DFT results

With optPBE-vdW, we obtain for Ti₄RhCo [P4/mmm, No. 123] (remark: doubtful: the run may have ended in a false, metastable or unconverged electronic or spin state) a maximum local spin moment of 0.001 μB. Calculations on a P_S center (site 2 of 2) in Sr₅S₄Se [C2/m, No. 12] (1-in-12 replacement) with r2SCAN meta-GGA (remark: doubtful: two programs disagree under PBEsol) yield a maximum local spin moment of 0.656 μB. Calculations on La2Ni2O5 [C2/c] with HSE06 hybrid DFT yield a maximum local spin moment of 1.706 μB. With HSE06 hybrid DFT, we obtain for AgCu₂MnSe₄ [I-42m, No. 121] a maximum local spin moment of 3.701 μB. Calculations on the (11-20) surface of La2FeSnO6 [R-3] (11.6 Å film) with DFT (PBEsol) (remark: not the ground state) yield a maximum local spin moment of 3.663 μB. Calculations on the (001) face of Fe₂Pd₅ [C2/c, No. 15] (7.0 Å thick film) with DFT (PBEsol) (remark: doubtful: the result may have an error that comes from the set-up or the analysis) yield a maximum local spin moment of 3.283 μB. With DFT-LDA, we obtain for CuCrGeS₄ [C2/m, No. 12] a maximum local spin moment of 2.941 μB. Calculations on the (11-20) surface of GdTlSe2 [R-3m] (4.1 Å film) with DFT (PBEsol) yield a maximum local spin moment of 6.946 μB. Calculations on the (010) face of VGaO₃ [Cmcm, No. 63] (6.0 Å thick film) with HSE06 hybrid DFT (remark: not the ground state) yield a maximum local spin moment of 1.626 μB. Calculations on MgVO2 [I41/amd] with DFT (PBEsol) yield a maximum local spin moment of 2.033 μB. Calculations on CrTi₂NbN₄ [R3m, No. 160] with HISS yield a maximum local spin moment of 2.572 μB. Calculations on sanguite (KCuCl₃) with OFR2 (remark: not the ground state) yield a maximum local spin moment of 0.520 μB.